When a Si atom (bonded to 3 O at 1.62 to 1.64 Å and 1 Si at 2.52 Å; 1.4 Å from the defect's centre; 3.1 Å into the amorphous SiO2 from the interface) at an O vacancy (charge 0; 2.2 Å into the amorphous SiO2 from the interface) in a stack of SiO2/4H-SiC(11-20) interface is calculated with PBEsol ΔSCF on HSE06 geometries (remark: atoms' shifts narrowly missed their lab check; one small model of the interface; the frozen core made Si's shifts 12% too large in test molecules), the XPS binding-energy shift of Si 2p from the same atom's defect-free value is -0.60 eV, the initial-state Si 2p binding energy shift relative to the same atom in the defect-free structure is 0.10 eV and the contribution of final-state screening to the silicon 2p XPS shift compared with the same atom without the defect is -0.70 eV.

We ran r²SCAN ΔSCF on HSE06 geometries on a Si atom (bonded to 3 Si at 2.31 to 2.33 Å and 1 Ge at 2.37 Å; 4.0 Å from the defect's centre; 6.0 Å into the Si0.75Ge0.25 from the Si0.75Ge0.25/SiO2 interface at the channel's upper face) at C on Si's site with added H (charge 0; spin moment 1 μB; 3.1 Å into the Si0.75Ge0.25 from the Si0.75Ge0.25/SiO2 interface at the channel's upper face) in a stack of HfO2/SiO2 on Si0.75Ge0.25(001) pseudomorphically strained to Si (remark: atoms' shifts narrowly missed their lab check; one small model of the interface; the alloy is an ordered stand-in; the mean of any spin-split line; the frozen core made Si's shifts 12% too large in test molecules) and found that its Si 2p XPS chemical shift relative to the average binding energy inside defect-free Si0.75Ge0.25 is -0.12 eV.

When the vacancy-Ga pair (v_C–Ga_Si) in 4H-SiC (4H polytype, charge +1, on the C site with 4 Si at 1.89 Å and the Si site with 4 C at 1.89 to 1.90 Å, atom: Si with 3 C at 1.86 Å, 2.0 Å from the defect) is calculated with PBEsol ΔSCF on r²SCAN geometries (remark: such values missed their lab check; the frozen core may make Si's shifts 10 to 20% too large), the silicon 2p core-electron binding energy minus its value at the same site in the defect-free lattice is 0.55 eV and the Si 2p XPS chemical shift vs. the mean of all silicon sites in the defect-free crystal is 0.57 eV.

When a Si atom (bonded to 1 H at 1.48 Å, 2 O at 1.64 to 1.65 Å and 1 Si at 2.31 Å; bonded to the added H; 0.2 Å into the Si0.75Ge0.25 from the interface) at interstitial H (charge 0; spin moment 1 μB; 0.6 Å into the amorphous SiO2 from the interface) in a stack of SiO2 on Si0.75Ge0.25(001) strained to Si is calculated with HSE06 ΔSCF (remark: atoms' shifts narrowly missed their lab check; one small model of the interface; the alloy is an ordered stand-in; the mean of any spin-split line; includes a wider rearrangement of the stack; the frozen core made Si's shifts 12% too large in test molecules), the XPS binding-energy shift of Si 2p from the same atom's defect-free value is -0.26 eV.

When a Si atom (bonded to 2 O at 1.64 Å, 1 N at 1.68 Å and 1 Si at 2.29 Å; bonded to the added N; 0.6 Å into the Si from the interface) at a regular Si-Si bond with added NH (charge 0; 1.2 Å into the Si from the interface) in a stack of (001)Si/SiO2 structure (model no. 3) is calculated with HSE06 ΔSCF (remark: atoms' shifts narrowly missed their lab check; one small model of the interface; the frozen core made Si's shifts 12% too large in test molecules), the Si 2p core-level binding-energy shift ΔEB from the average peak position inside the pristine silicon is 1.98 eV.

We ran PBEsol ΔSCF on r²SCAN geometries on the Si-P pair (Si_Hf–P_Si) in zircon-type HfSiO4 (charge +1, atom: Si with 5 O at 1.75 to 1.88 Å and 1 Si at 2.56 Å, part of the defect) (remark: such values missed their lab check; the frozen core may make Si's shifts 10 to 20% too large) and found that its ΔEB(Si 2p) relative to the perfect crystal is 2.51 eV.

We ran PBEsol ΔSCF on HSE06 geometries on a Si atom (bonded to 3 O at 1.62 to 1.68 Å and 1 N at 1.75 Å; 4.4 Å from the defect's centre; 2.8 Å into the amorphous Si4O5N2 from the other interface) at interstitial H (charge +1; 4.9 Å into the amorphous Si4O5N2 from the interface) in a stack of Si4O5N2-on-silicon system with (001) substrate orientation (remark: atoms' shifts narrowly missed their lab check; one small model of the interface; the frozen core made Si's shifts 12% too large in test molecules; includes this model's interface dipole) and found that its Si 2p core-level binding-energy shift ΔEB from the average peak position inside the pristine silicon is 4.25 eV, its initial-state term of the Si 2p XPS chemical shift, measured from the mean peak position within the Si layer of the defect-free model is 2.46 eV and its final-state contribution to the Si 2p core-level shift relative to the mean line inside defect-free Si is 1.79 eV.

When a Si atom (bonded to 4 Si at 2.35 to 2.62 Å; 2.1 Å from the defect's centre; 0.7 Å into the Si from the interface) at a Si vacancy (charge -2; 2.0 Å into the Si from the interface) in a stack of Si0.5Ge0.5 grown pseudomorphically on Si(001) is calculated with HSE06 ΔSCF (remark: atoms' shifts narrowly missed their lab check; one small model of the interface; the frozen core made Si's shifts 12% too large in test molecules; includes this model's interface dipole), the Si 2p XPS chemical shift relative to the average binding energy inside defect-free Si0.5Ge0.5 is -0.84 eV.

We ran r²SCAN ΔSCF on HSE06 geometries on a Si atom (bonded to 2 O at 1.61 to 1.64 Å, 1 N at 1.70 Å and 1 Si at 2.42 Å; 1.3 Å from the defect's centre; 0.1 Å into the amorphous Si3N4 from the interface) at an O vacancy (charge -1; spin moment 1 μB; 0.3 Å into the amorphous Si3N4 from the interface) in a stack of Si3N4 capped with SiO2 (remark: atoms' shifts narrowly missed their lab check; one small model of the interface; the mean of any spin-split line; the carrier is trapped on other atoms nearby; the frozen core made Si's shifts 12% too large in test molecules) and found that its XPS binding-energy shift of Si 2p from the same atom's defect-free value is -1.53 eV.

We ran PBEsol ΔSCF on HSE06 geometries on a Si atom (bonded to 1 H at 1.48 Å, 2 O at 1.64 to 1.65 Å and 1 Si at 2.31 Å; bonded to the added H; 0.2 Å into the Si0.5Ge0.5 from the interface) at interstitial H (charge 0; spin moment 1 μB; 0.6 Å into the amorphous SiO2 from the interface) in a stack of SiO2 on Si0.5Ge0.5(001) pseudomorphic to Si (remark: atoms' shifts narrowly missed their lab check; one small model of the interface; the alloy is an ordered stand-in; the mean of any spin-split line; includes a wider rearrangement of the stack; the frozen core made Si's shifts 12% too large in test molecules) and found that its Si 2p XPS chemical shift relative to the average binding energy inside defect-free Si0.5Ge0.5 is 1.70 eV.

We ran PBEsol ΔSCF on r²SCAN geometries on Al on C's site next to Si on C's site in C [Fd-3m] (charge +1, atom: Si with 3 C at 1.79 Å and 1 Al at 2.22 Å, part of the defect) (remark: such values missed their lab check; one k-point can split like atoms by about 0.3 eV; the frozen core may make Si's shifts 10 to 20% too large) and found that its Si 2p core-level shift with respect to Si_C in the 0 charge state is 1.55 eV.

We ran HSE06 ΔSCF on r²SCAN geometries on the Si-Mg pair (Si_N–Mg_Si) in beta-Si3N4 [P6_3/m, no. 176] (charge +3, on the N site with 3 Si at 1.73 to 1.74 Å, atom: Si with 3 N at 1.71 to 1.76 Å, 1.7 Å from the defect) (remark: such values missed their lab check; the frozen core may make Si's shifts 10 to 20% too large) and found that its ΔEB(Si 2p) relative to the perfect crystal is 1.04 eV.

When a Si atom (bonded to 4 O at 1.59 to 1.64 Å; 2.2 Å from the defect's centre; 1.5 Å into the amorphous SiO2 from the interface) at an O vacancy (charge +2; 0.6 Å into the amorphous SiO2 from the interface) in a stack of orthorhombic Hf0.5Zr0.5O2(100) on amorphous SiO2 is calculated with PBEsol ΔSCF on HSE06 geometries (remark: atoms' shifts narrowly missed their lab check; one small model of the interface; the alloy is an ordered stand-in; includes a wider rearrangement of the stack; atoms move off their sites; the frozen core made Si's shifts 12% too large in test molecules), the Si 2p core-level shift with respect to the mean binding energy in the interior of a-SiO2 without the defect is 0.03 eV, the Si 2p initial-state shift with respect to the average binding energy in the interior of the amorphous SiO2 without the defect is 0.42 eV and the Si 2p binding energy shift arising from final-state effects, relative to the average line inside the amorphous SiO2 in the absence of the defect is -0.39 eV.

We ran PBEsol ΔSCF on HSE06 geometries on a Si atom (bonded to 3 N at 1.70 to 1.77 Å and 1 Se at 2.30 Å; bonded to the added Se; 2.1 Å into the amorphous Si3N4 from the interface at the metal face (0001) of Al0.25Ga0.75N) at an N dangling bond (backed by two Si and one Al) with Se in place of the N (charge +2; 1.4 Å into the amorphous Si3N4 from the interface at the metal face (0001) of Al0.25Ga0.75N) in a stack of Si3N4 on the polar planes of Al0.25Ga0.75N (remark: atoms' shifts narrowly missed their lab check; one small model of the interface; includes a wider rearrangement of the stack; its carriers may lie in a trap of the stack's own; a bond of the stack has broken; the frozen core made Si's shifts 12% too large in test molecules) and found that its XPS binding-energy shift of Si 2p from the same atom's defect-free value is 0.31 eV, its initial-state Si 2p binding energy shift relative to the same atom in the defect-free structure is 0.54 eV and its contribution of final-state screening to the silicon 2p XPS shift compared with the same atom without the defect is -0.23 eV.